Formula & Space group & System & Method & Remark & Result \\
\hline
reaction AlH(CH3)2* → Al(CH3)2* + H* on Al-terminated θ-CuAl2(001) precovered with 2.2 hfac per nm² & - & 1.83 nm² cell, hfac: hexafluoroacetylacetonate & optB88-vdW//rev-vdW-DF2 & the same calculation in rev-vdW-DF2 missed its lab check on clean surfaces' barriers; the layer has a lower arrangement that the search missed; counts from the reactant's rearranged layer; the search may have missed a lower arrangement of the layer & energy of the transition state relative to the gas-phase reactant -0.97 eV \\
[Zr(HPO$_4$)(OH)(H$_2$O)$_4$]⁺ in aqueous solution & - & pentagonal bipyramidal, singlet, ligand bound by 2 phosphoryl O, protonated at phosphoryl O; ligand, in any protonation state: phosphate & ωB97M-V/SMD//B3LYP-D4 with no outer waters & - & intrinsic atomic orbital charge on Zr 1.74 e; intrinsic atomic orbital charge on the HPO4 ligand -1.26 e; intrinsic atomic orbital charge on the hydroxide ligand -0.32 e; mean intrinsic atomic orbital charge per water ligand 0.21 e; intrinsic atomic orbital charge on the most positive H 0.448 e \\
O-site N with added H close to the a-Al$_2$O$_3$/a-InGaZnO$_4$ interface & - & depth in a-InGaZnO$_4$ = 6.5 Å, relative to interface 1 & HSE06 & one site in one model; the passivant doesn't stay bonded at the defect; its depth differs with its charge & net spin moment (charge state +6) 0.00 μB \\
hexagonal vanadium disilicide (VSi$_2$) & P6$_2$22 & F trapped at a vacancy of V, F at a site neighboring 3 Si & RPBE on rescaled r²SCAN geometries & not checked against measurements & binding energy of interstitial F to the vacancy (positive if they attract, without zero-point energy) 2.60 eV; binding energy of interstitial F to the vacancy (positive if they attract, with zero-point energy from r2SCAN) 2.63 eV \\
stibnite Sb2S3 & Pnma & Sc on Sb's site, on the 4c site with 5 S neighbours at a mean 2.70 Å & HSE06 & - & distance from the Sc atom to its nearest neighbour, S (charge +2) 2.52 Å; displacement of the Sc atom from the lattice site (charge +2) 0.69 Å; distance from the Sc atom to its nearest neighbour, S (charge 0) 2.41 Å; displacement of the Sc atom from the lattice site (charge 0) 0.23 Å; distance from the Sc atom to its nearest neighbour, S (charge -2) 2.48 Å; displacement of the Sc atom from the lattice site (charge -2) 0.10 Å \\
aqueous species GeF(OH)$_2$⁻ & - & trigonal-pyramidal geometry, singlet state & ωB97M-V/SMD//B3LYP-D4 with no outer waters & - & HOMO energy -8.435 eV; LUMO energy (may be a diffuse state) 1.309 eV; continuum solvation energy -272.2 kJ/mol; dipole moment (about the center of mass) 3.35 D \\
amorphous indium zinc oxide with an atomic In:Zn ratio of 1:5 & - & Zn atom (bonded to 5 O; to 4 O without the defect; 2.64 Å from the defect) at interstitial H (charge -1; as a hydroxyl; nearest metals Zn at 2.5 Å, Zn at 2.6 Å, Zn at 2.6 Å, Zn at 2.7 Å and In at 2.7 Å) & LAK on r²SCAN geometries & such values missed their lab check; a learned potential made the glass; it may ionize in a larger cell; metals trap two of the electrons, and in HSE06 such forms are almost never as stable as charge +1; includes a lasting rearrangement of the glass & quadrupole coupling C_Q of ⁶⁷Zn 14.5 MHz \\
gaseous Ga(PH3) & - & name: (phosphine)gallium & binary-encounter-Bethe (BEB) theory on G0W0 levels//ωB97X-D3(BJ) & this method missed its lab check & peak total electron-impact ionization cross section 9.96 Å² \\